DFT results

- Gd3CoNi(100) slab (C2/m), Ni-terminated, with Gd beneath: r²SCAN work function Φ 3.62 eV
- AgInTeSe (R3m), (10-11) surface, ending in Se over In: r²SCAN+rVV10 work function Φ 5.99 eV
- Nb9Ni4Ge(110) slab (I4/mcm), terminated by 2 Nb, with Ni, 2 Nb and 2 Nb beneath: r²SCAN work function Φ 4.07 eV
- W5Ge3 (I4/mcm), (100) surface, ending in W over Ge: r²SCAN work function Φ 4.19 eV